Calculated properties

## F-43m phase of AlSb with C-for-Sb substitution at 6.25% of the Sb positions (doping level 1.1×10²¹ cm⁻³), neutral dopants in a periodic supercell, lattice constants fixed at the undoped r2SCAN+rVV10 values, without SOC
HSE06 on r2SCAN geometries results
remark: this method missed its lab check
calculated band gap change of the undoped host at the same hole concentration in a jellium background: 0.010 eV
optical effective mass of the undoped host with the same number of holes in a jellium background: 0.437 m0
unscreened intraband plasma energy ħω_p of the undoped host cell charged with an equal number of holes in jellium: 1.84 eV

## InGaZnO4 (R3m) with V on 11.1% of the Zn sites (1.4×10²¹ cm⁻³), crystal with Ga and Zn in separate layers, periodic array of neutral dopants, at the undoped r2SCAN lattice, no spin-orbit coupling
TASK on r2SCAN geometries results
remark: the same calculation in HSE06 missed its lab check
calculated shift in band-gap energy when the undoped host is given as many electrons, balanced by a uniform positive background charge: -0.034 eV
shift of the absorption edge to higher energy in the dopant-free host with the same number of extra electrons in jellium: 1.244 eV
optical effective mass for the same electron doping modelled by a uniform neutralising background instead of dopants: 0.473 m0
unscreened ħω_p (undoped host, same electron count, jellium background): 1.99 eV